First-principles data

Formula  Case  Functional  Remark  Result
free-standing HfO2 slab (parent phase: tetragonal P42/nmc, orientation: (101), cation layers: 6)  indexed using lattice parameters 3.6, 3.6 and 5.2 Å, nothing adsorbed, 1 Ba-for-Hf substitution(s) with 1 O vacancy per 45 Å² cell, dopants at the film center  r2SCAN+rVV10  not checked against measurements; includes the doped film's leaving its phase  solution energy (taking up rock-salt BaO and giving off monoclinic HfO2) 0.111 eV per Ba; magnitude of the change on doping in the vacuum-level step 0.48 eV
a free-standing (001) film of 6 cation layers cut from monoclinic (P21/c) Hf0.5Zr0.5O2  Hf and Zr in alternate planes, 2×1 cell, bare, doped with 1 Ba for Hf and 1 O vacancy per 53 Å² cell, dopants in the middle layers  PBEsol on r2SCAN+rVV10 geometries  not checked against measurements  solution energy (taking up rock-salt BaO and giving off monoclinic HfO2) 1.356 eV per Ba